{"formula": "LuLiSn2", "sg": "P4/nmm", "case": "on the lattice of LuZnSn2", "xc": "HSE06", "density of states within about 0.2 eV of the Fermi level [states/eV per atom]": 0.429}
{"formula": "FeCo5Cd2", "sg": "I4/mmm", "xc": "PBEsol", "density of states within about 0.2 eV of the Fermi level [states/eV per atom]": 0.987, "spin polarisation near the Fermi level [%]": -60.29, "largest spin moment on one atom [μB]": 2.575, "magnetocrystalline anisotropy (positive for an easy axis) [meV/atom]": -0.087, "magnetocrystalline anisotropy per volume (positive for an easy axis) [MJ/m³]": -1.104, "orbital moment of the most magnetic element [μB]": 0.046}
{"formula": "BaIrGeO6", "sg": "P312", "xc": "LDA+SOC", "density of states within about 0.2 eV of the Fermi level [states/eV per atom]": 0.600, "largest spin moment on one atom [μB]": 0.313, "largest orbital moment on one atom, in size [μB]": 0.111}
{"formula": "LaPtAlO6", "sg": "P312", "case": "-1% biaxial strain in the (10-10) plane", "xc": "BLYP", "density of states within about 0.2 eV of the Fermi level [states/eV per atom]": 0.918, "energy relative to the unstrained cell [meV/atom]": 1.520, "mean in-plane stress, positive in tension [GPa]": -1.886}
{"formula": "Sb3Te4", "sg": "R-3m", "xc": "r²SCAN+D3(BJ)", "density of states within about 0.2 eV of the Fermi level [states/eV per atom]": 0.491}
{"formula": "YNi4Ga2Al", "sg": "R-3m", "xc": "PBEsol", "density of states within about 0.2 eV of the Fermi level [states/eV per atom]": 0.484}
{"formula": "Ta2Co6B", "sg": "Fm-3m", "case": "spins ferromagnetic", "xc": "r²SCAN", "density of states within about 0.2 eV of the Fermi level [states/eV per atom]": 0.426, "spin polarisation near the Fermi level [%]": -86.81, "largest spin moment on one atom [μB]": 0.277}
{"formula": "Nb3W5", "sg": "Im-3m", "case": "-1.2% biaxial strain in the (001) plane", "xc": "r²SCAN", "density of states within about 0.2 eV of the Fermi level [states/eV per atom]": 0.448, "energy relative to the unstrained cell [meV/atom]": 6.980, "mean in-plane stress, positive in tension [GPa]": -5.760}
{"formula": "LaCuPb", "sg": "P63mc", "case": "-0.75% biaxial strain in the (10-10) plane", "xc": "r²SCAN+SOC", "density of states within about 0.2 eV of the Fermi level [states/eV per atom]": 0.186}
{"formula": "TiNb2Si2", "sg": "P4/mbm", "case": "-0.75% biaxial strain in the (001) plane", "xc": "r²SCAN", "density of states within about 0.2 eV of the Fermi level [states/eV per atom]": 0.251, "energy relative to the unstrained cell [meV/atom]": 2.321, "mean in-plane stress, positive in tension [GPa]": -2.991}
{"formula": "Ni4In3Sn2Sb", "sg": "P3m1", "case": "-1.2% biaxial strain in the (0001) plane", "xc": "r²SCAN", "density of states within about 0.2 eV of the Fermi level [states/eV per atom]": 0.360, "energy relative to the unstrained cell [meV/atom]": 2.612, "mean in-plane stress, positive in tension [GPa]": -1.892}
{"formula": "MgPt2Al", "sg": "P4/mmm", "xc": "MS0", "density of states within about 0.2 eV of the Fermi level [states/eV per atom]": 0.244, "mean Fermi velocity [10⁵ m/s]": 8.423}